compound  symmetry  case  method  remark  result
BaAu2GaSi  Cmme  Ag substituting for Au (4-fold site), 1 in 12  PBEsol  -  ΔE_sub 0.48 eV
La-Pd-Sn compound LaPdSn2  No. 63  (100) slab, 4.5 Å thin film  r²SCAN  -  workfunction 3.83 eV
Au2AgZn  P4/mmm  -  r²SCAN  -  mean atomic volume 16.5 Å³/atom
Ta-W compound Ta10W  No. 12  (001) slab, 12.3 Å thin film  LDA  -  workfunction 3.75 eV
Cd3 Hg1 S3 Te1  No. 25  Bi incorporated on the S sublattice (site 2 of 3), 1/12 substitution  r²SCAN+D3(BJ)-ATM  -  calculated E_LUMO − E_HOMO 0.000 eV
Cs4RuO4 (cesium ruthenium oxide)  No. 87  (001) slab, 8.8 Å thin film  BEEF-vdW  not the ground state  maximum spin magnetic moment on a single atom 1.327 μB
Hf2TiN  Immm  (010) surface, 4.1 Å film  HSE06  -  workfunction 3.21 eV
At1 Co1 O6 Ra1  No. 149  -  PBEsol  -  compression modulus 93 GPa
B2 Cr5 P1  No. 69  Mo incorporated on the Cr sublattice (9-fold site), 1/20 substitution  HSE06  doubtful: it includes the strain energy of another functional's geometry  ΔE_sub -0.78 eV
MnAlF5 (manganese aluminum fluoride)  No. 63  Cu incorporated on the Mn sublattice, 1/6 substitution  r²SCAN+rVV10  doubtful: it includes the strain energy of another functional's geometry  ΔE_sub 3.49 eV
Ta-Nb-Co-Cu compound Ta2NbCo2Cu  No. 139  -  r²SCAN  -  theoretical density 12.42 g/cm³; mean distance to the closest neighbouring atom 2.656 Å; unit-cell edge length a 3.917 Å; unit-cell parameter c 22.17 Å; mean Ta–neighbor distance (12 nearest neighbors) 2.713 Å; mean Nb–neighbor distance (12 nearest neighbors) 2.731 Å
CuGe2As3  Cc  -  r²SCAN  -  calculated E_LUMO − E_HOMO 0.000 eV
Nb2IrCo3  R-3m  -  r²SCAN  -  density of electronic states g(E) within roughly 0.4 eV on either side of the Fermi level 1.397 states/eV per atom
Ba2 F1 O3 Y1  No. 129  (100) slab, 6.5 Å thin film  HSE06  -  mean distance to the closest neighbouring atom 2.323 Å; vertical distance between the film's topmost and bottommost nuclei 4.458 Å; shortest interatomic contact 2.122 Å
Sc-Mo compound ScMo5  No. 65  neutral Sc antisite on the Mo site (next to 6 Mo and 2 Sc), 36-site supercell, μ_Sc at the Sc-rich limit  SevenNet-0 (machine-learned potential)  -  ΔEf -0.11 eV
ZrSnPtSe6 (zirconium tin platinum selenide)  No. 156  Sb incorporated on the Pt sublattice, 1/4 substitution  r²SCAN+D3(BJ)  -  unit-cell edge length a 3.778 Å; unit-cell parameter c 17.93 Å; mean dopant–neighbour distance over the 6 closest atoms 2.719 Å; atomic volume change ΔΩ/Ω0 1.355 %
Ti-Ta-W-Al compound TiTaWAl  No. 99  (110) slab, 6.9 Å thin film  LDA  -  density of electronic states g(E) within roughly 0.2 eV on either side of the Fermi level 1.049 states/eV per atom
Mg-Sc-Au-In compound MgSc2Au4In  No. 166  (11-20) slab, 4.7 Å thin film  PBEsol  -  density of electronic states g(E) within roughly 0.2 eV on either side of the Fermi level 0.679 states/eV per atom
HfTiNbSi6  Cm  neutral Si vacancy (next to 1 Nb, 5 Si and 4 Ti), 36-atom cell  PBEsol  -  density of electronic states g(E) within roughly 0.4 eV on either side of the Fermi level 0.589 states/eV per atom
Zr-Ru-Zn compound Zr2RuZn3  No. 166  neutral Zr antisite on the Zn site, pure-element reservoirs, 24-atom supercell  r²SCAN  -  ΔEf 0.70 eV
Ru2ZnAl3  P4/mmm  (110) surface, 8.8 Å film  r²SCAN+SOC  -  workfunction 4.63 eV
In3N2P  Cmc21  Cd substituting for In (site 3 of 3), 1 in 12  HSE06  doubtful: it includes the strain energy of another functional's geometry  ΔE_sub 1.31 eV
Nb1 Se7 Te1 W3  No. 156  neutral Se vacancy (site 3 of 7), pure-element reservoirs, 48-atom supercell  PET-OMAD-S (machine-learned potential)  doubtful: it includes the strain energy of another functional's geometry  ΔEf 3.54 eV
Ba-Ti-Pt compound BaTiPt  No. 129  (100) slab, 11.3 Å thin film  r²SCAN  -  workfunction 2.73 eV